According to MACE-MPA-0 (machine-learned potential), CsCrTe2 in C2/m has a bulk elastic modulus of 34 GPa.